DFT results

* monoclinic O<sub>2</sub>Zr (P2<sub>1</sub>/c, No. 14), defect pair of tantalum at the zirconium position and magnesium at the zirconium position, charge 0, spin 1/2, about C1 symmetry, nucleus: Mg with 6 O at 2.08 to 2.24 Å, part of the defect, 2.18 Å from the atom with the most spin: HSE (remark: this charge is never the stable one; the isotropic part lacks core polarization) smallest-magnitude principal value of the ²⁵Mg hyperfine tensor 1.60 MHz, ²⁵Mg A-tensor eigenvalue ranked second by absolute value 2.38 MHz, largest-magnitude principal value of the ²⁵Mg hyperfine tensor 2.39 MHz
* Ru2Al3 (I4/mmm), Si on Al's site, the lowest of the inequivalent sites: r²SCAN Si Bader charge 0.10 e, Si magnetic moment 0 μB, trace of the relaxation volume tensor -2.1 Å³, shortest Si-Ru interatomic distance 2.44 Å, shortest Si-Al interatomic distance 2.69 Å
* the reaction NH3* → NH2* + H* on Ir(111) precovered with 1.2 (Cp) per nm², 1.61 nm² cell: r2SCAN+rVV10//rev-vdW-DF2 (remark: not checked against measurements) ΔE<sub>rxn</sub> (species adsorbed separately) 0.19 eV
* single Nb adatom on a bare wurtzite ZnO (10-10) slab, unreacted with the surface: GGA-PBEsol (remark: the same calculation in r2SCAN+rVV10 missed its lab check; rests on an intact structure that is metastable against reacting with the surface; the program warned about an electronic state) binding energy relative to the free atom (positive = bound) 3.92 eV